substitutional B on the Ta site in amorphous Ta75Si25, mean over sites
functional: DFT (r2SCAN)
remark: a learned potential made the glass
Bader charge on the B atom: -1.32 e
B Bader volume: 12.9 Å^3
B magnetic moment: 0 μ_B
NN distance around B: 2.20 Å

h-BN, B_N–v_N complex, at the measured lattice, charge +1, atom: B with 2 N at 1.37 to 1.38 Å, 1.6 Å from the defect
functional: DFT (r2SCAN)
remark: leaves out electrons in basins with no nucleus
net Bader charge on B in the ground state: 2.01 e
Δq_Bader(B) relative to the pristine bulk: -0.21 e

bare Ta(110) surface, B atom (in BCl2; bonded to 2 Cl, and to 3 Ta of the surface) of the adsorbed product of the step BCl3 → BCl2* + Cl*, coverage 0.81 per nm²
functional: r²SCAN on r²SCAN+rVV10 geometries
remark: the product may have lower forms
net Bader charge of the boron atom in the ground state: 0.30 e
B Bader charge (core-hole state, incl. hole charge): -0.55 e
adsorbate Bader electron gain in the core-hole state (overstates charge transfer): 1.13